We ran r²SCAN on orthorhombic ordered Ni2Sn0.5Ge0.5 [Pmn2_1, no. 31] (slab: large) and found that its Cl adsorption energy (r2SCAN) is -1.12 eV.
When hexagonal ordered Hf0.75Ti0.25 [P-6m2, no. 187] (slab: large) is calculated with r²SCAN, the Cl adsorption energy (r2SCAN) is -3.03 eV.
We ran r²SCAN on the trigonal Al2Co2Ge (01-11) surface [P-3m1, no. 164] (slab: large) and found that its Cl adsorption energy (r2SCAN) is -1.66 eV, its r²SCAN adsorption energy of OH is -1.27 eV and its r2SCAN adsorption energy of Cl relative to that of OH is -0.39 eV.
When TaNb2Ge6 [C222] (slab: large) is calculated with r²SCAN (remark: −2.11 eV on another face), the Cl adsorption energy (r2SCAN) is -1.85 eV.
We ran r²SCAN on the (10-10) surface of Ti3S4 [P63/m] (slab: large) and found that its Cl adsorption energy (r2SCAN) is -3.59 eV, its r²SCAN adsorption energy of OH is -3.16 eV and its r2SCAN adsorption energy of Cl relative to that of OH is -0.43 eV.
When the tetragonal Cr2Ti (001) surface [I4/mmm, no. 139] (slab: large) is calculated with r²SCAN, the Cl adsorption energy (r2SCAN) is -2.68 eV, the r²SCAN adsorption energy of OH is -1.94 eV and the r2SCAN adsorption energy of Cl relative to that of OH is -0.74 eV.
When monoclinic ordered Ni2Ge0.5Si0.5 [P2_1/m, no. 11] (slab: large) is calculated with r²SCAN, the Cl adsorption energy (r2SCAN) is -1.22 eV.
When the trigonal Al4Ni5Sb2 (0001) surface [P-3m1, no. 164] (slab: large) is calculated with r²SCAN, the Cl adsorption energy (r2SCAN) is 0.23 eV.
We ran r²SCAN on the orthorhombic WCo3N4 (010) surface [Pmn2_1, no. 31] (slab: large) and found that its Cl adsorption energy (r2SCAN) is -0.74 eV.
When the trigonal BeCu3Mg3 (0001) surface [P3m1, no. 156] (slab: large) is calculated with r²SCAN, the Cl adsorption energy (r2SCAN) is -1.98 eV, the r²SCAN adsorption energy of OH is -1.86 eV and the r2SCAN adsorption energy of Cl relative to that of OH is -0.12 eV.
We ran r²SCAN on the tetragonal TaMg3N4 (100) surface [I4/mmm, no. 139] (slab: large) and found that its Cl adsorption energy (r2SCAN) is -0.58 eV.